First-principles data

[HSE12s] AuAg2Sb4 in C2/m: calculated band gap = 0.00 eV
[PET-MAD-S 1.6 (machine-learned potential)] WMo4Si3 in I4/mcm: ΔE_f = -0.36 eV atom⁻¹
[GGA-PBEsol] Ca2Ag8BiSb in P-4m2 (remark: without LO-TO splitting): highest-frequency Γ mode without LO–TO splitting = 222 cm⁻¹
[SG4] SrLa2SnO6 in R-3: volume = 15.6 Å3/atom